Calculated properties

Task: estimate the DFT-LDA result for MgScAlO4(11-20) (space group R3m) (8.1 Å thin film) (remark: doubtful: it includes the strain energy of another functional's geometry).
Answer: γ_surf 1.50 J/m2

Q: What does revPBE give for a (111) slab of Cu2O (red copper oxide) (space group Pn-3m) (7.3 Å thin film) (remark: doubtful: it includes the strain energy of another functional's geometry)?
A: The γ_surf is 0.52 J/m2.

Q: What does SevenNet-l3i5 (machine-learned potential) give for the (110) surface of NiCuSe2S2 (space group P2/m) (5.8 Å film)?
A: The γ_surf is 0.13 J/m2.

Q: What does DFT (PBEsol) give for a (11-20) slab of Al2O3 (aluminum(III) oxide) (space group R3m) (7.6 Å thin film)?
A: The γ_surf is 1.66 J/m2.
As measured, Al2O3 (phase not stated) has a mean surface energy of 0.905 J/m² (face).

Q: What does SevenNet-l3i5 (machine-learned potential) give for the (11-20) surface of NaCrSe2 (space group R-3m) (3.7 Å film)?
A: The γ_surf is 0.43 J/m2.

Q: What does DFT-LDA give for Li3Ga2(0001) (space group R-3m) (4.6 Å thin film) (remark: doubtful: it includes the strain energy of another functional's geometry)?
A: The γ_surf is 0.91 J/m2.

Q: What does MACE-MPA-0 (machine-learned potential) give for monoclinic hafnium(IV) oxide(010) (space group P2_1/c) (10.3 Å thin film)?
A: The γ_surf is 2.38 J/m2.

Task: estimate the DFT (PBE) result for the (11-20) surface of Mg2SSe (space group R3m) (4.1 Å film).
Answer: γ_surf 0.40 J/m2